We ran r2SCAN on zinc substituting for copper in tetragonal Cu₂SrAs₂ (I4/mmm) (1 in 10) and found that its substitution energy E_sub is 0.0 eV.
We ran PBE+D3(BJ) on phosphorus substituting for sulfur (next to 3 Mo) in hexagonal MoTiS₄ (P-6m2) (1 in 16) and found that its substitution energy E_sub is 1.7 eV.
When tantalum substituting for niobium in hexagonal MoNbB₄ (P6/mmm) (1 in 4) is calculated with vdW-DF-C09 (remark: doubtful: it includes the strain energy of another functional's geometry), the substitution energy E_sub is 0.2 eV.
When Cl substituting for S in CoSbS (P213) (1 in 16) is calculated with SevenNet-l3i5 (machine-learned potential), the substitution energy E_sub is 0.7 eV.
When boron substituting for germanium in tetragonal ordered Ge₀.₅Si₀.₅O₂ (I4₁md) (1 in 6) is calculated with MACE-MPA-0 (machine-learned potential), the substitution energy E_sub is 1.2 eV.
When tin substituting for scandium in rhombohedral BiScO₃ (R3c) (1 in 6) is calculated with PBE, the substitution energy E_sub is 6.4 eV.
When Sr substituting for Rb in RbAu4In2 (I4/mcm) (1 in 4) is calculated with PBE (remark: doubtful: it includes the strain energy of another functional's geometry), the substitution energy E_sub is -1.1 eV.
When gold substituting for silver in cubic In₂AgNa₃ (Fd-3m) (1 in 4) is calculated with rev-vdW-DF2 (remark: doubtful: it includes the strain energy of another functional's geometry), the substitution energy E_sub is -0.5 eV.
When indium substituting for germanium (site 3 of 3) in monoclinic ordered Ge₁.₅Si₁.₅N₄ (Cc) (1 in 6) is calculated with PBEsol (remark: doubtful: it includes the strain energy of another functional's geometry), the substitution energy E_sub is 2.7 eV.
We ran PET-OMat-S+D3(BJ) (machine-learned potential) on indium substituting for germanium in cubic ordered Si₀.₇₅Ge₀.₂₅C (P-43m) (1 in 4) and found that its substitution energy E_sub is 2.7 eV.
When aluminum substituting for zinc in tetragonal ZnCu₂GeTe₄ (I-4) (1 in 5) is calculated with r2SCAN+rVV10 (remark: doubtful), the substitution energy E_sub is 0.1 eV.
We ran PBEsol on Y substituting for Zr (site 2 of 2) in HfZr3O8 (Pmm2) (1 in 6) and found that its substitution energy E_sub is 2.2 eV.